Computed values

1. NbWS4, sheet, +1% biaxial strain in its plane: CHGNet 0.3.0 (machine-learned potential) elastic strain energy 1.966 meV/atom, average in-plane stress σ2D (+ tensile, − compressive) 0.979 N/m
2. B3 AlP, uniaxial [110] strain of +3.6%, laterally clamped: PET-OMat-S+D3(BJ) (machine-learned potential) elastic strain energy 12.41 meV/atom, uniaxial tensile stress (negative in compression) 5.346 GPa
3. Ni9Ga3C [P4/mmm, #123], (001) biaxial strain, ε = +1.5%: PET-OMat-S (machine-learned potential) elastic strain energy 3.274 meV/atom, mean in-plane stress σ∥ (positive = tensile) 3.063 GPa
4. marcasite-type FeSe2 [Pnnm], -1% biaxial strain in the (010) plane: WC elastic strain energy 3.442 meV/atom, mean in-plane stress σ∥ (positive = tensile) -3.432 GPa
5. GeSi3 [R3m], +3% biaxial strain in the (0001) plane: GFN1-xTB (tight binding) elastic strain energy 19.87 meV/atom, mean in-plane stress σ∥ (positive = tensile) 4.396 GPa
6. SiO2 [I-4], -1.5% biaxial strain in the (110) plane: PET-OMAD-S (machine-learned potential) elastic strain energy 1.306 meV/atom, mean in-plane stress σ∥ (positive = tensile) -0.853 GPa
7. InAl3P4 [R3m], +0.75% biaxial strain in the (10-10) plane: GFN1-xTB (tight binding) elastic strain energy 1.003 meV/atom, mean in-plane stress σ∥ (positive = tensile) 0.941 GPa
8. WMoSe4 [P-6m2, #187], (0001) biaxial strain, ε = +3%: PBE+D3(BJ) elastic strain energy 23.14 meV/atom, mean in-plane stress σ∥ (positive = tensile) 6.133 GPa
9. BaSb2O6 [P-31m, #162], (0001) biaxial strain, ε = -1.2%: DFT-PBE elastic strain energy 3.534 meV/atom, mean in-plane stress σ∥ (positive = tensile) -2.950 GPa
10. Ti6VSiC4 [P-6m2, #187], (10-10) biaxial strain, ε = +2%: SevenNet-l3i5 (machine-learned potential) elastic strain energy 9.315 meV/atom, mean in-plane stress σ∥ (positive = tensile) 5.977 GPa
11. WMo3N4 [P-3m1, #164], uniaxial [0001] strain of -2.25%, laterally clamped: DFT-r2SCAN (remark: doubtful) elastic strain energy 13.41 meV/atom
12. K4ZnP2 [R-3m, #166], (0001) biaxial strain, ε∥ = +1%, ε⊥ = 0: DFT-PBEsol elastic strain energy 0.890 meV/atom, mean in-plane stress σ∥ (positive = tensile) 0.419 GPa
13. Ti6BSi2 [P-62m, #189], +1.5% [1-100]/[0001] shear strain: PET-OMAD-S (machine-learned potential) elastic strain energy 1.077 meV/atom, tangential stress 1.599 GPa
14. W2MoSi6 [C222, #21], (001) biaxial strain, ε = -1%: DFT-PBEsol elastic strain energy 3.800 meV/atom, mean in-plane stress σ∥ (positive = tensile) -4.682 GPa
15. ScInAl2O6 [R3, #146], (11-20) biaxial strain, ε = -2%: DFT-PBEsol (remark: doubtful) elastic strain energy 8.292 meV/atom
16. InGaO3 [R3c], +4.5% uniaxial strain along [0001]: DFT-PBEsol elastic strain energy 13.13 meV/atom, uniaxial tensile stress (negative in compression) 8.554 GPa